DFT results

Task: estimate the a mean-field microkinetic model on rev-vdW-DF2 (worse than guessing on published processes) result for thermal ALD of Rh on Rh(111) from RhH(CO)4, then O3, then H2 (doses: 10 Pa for 2 s then 100 Pa for 10 s then 100 Pa for 10 s, with 5 s purges) (remark: this model missed its lab check; the model has no sink for the precursor's carbon, so any that stays limits growth; unlimited, CVD-like growth from an endless supply of gas).
Answer: net Rh loading per cycle at T = 100 °C 9.6 atoms/nm², net Rh loading per cycle at T = 200 °C 5200 atoms/nm², net Rh loading per cycle at T = 300 °C 150000 atoms/nm² and net Rh loading per cycle at T = 400 °C 140000 atoms/nm²

Q: What does a mean-field microkinetic model on optB88-vdW//rev-vdW-DF2 (worse than guessing on published processes) give for thermal ALD of RhSi on Si-terminated MnP-type RhSi(011) (axes b < a < c) from Rh(C2H4)2Cp, then SiCl4, then H2 (doses: 10 Pa for 2 s then 100 Pa for 10 s then 100 Pa for 10 s, with 5 s purges) (remark: this model missed its lab check; the model has no sink for the precursor's carbon, so any that stays limits growth; self-limited growth, off the film's composition)?
A: The net Rh loading per cycle at T = 300 °C is 0.44 atoms/nm², the net Si loading per cycle at T = 300 °C is 0.11 atoms/nm², the net Rh loading per cycle at T = 400 °C is 2.6 atoms/nm² and the net Si loading per cycle at T = 400 °C is 0.75 atoms/nm².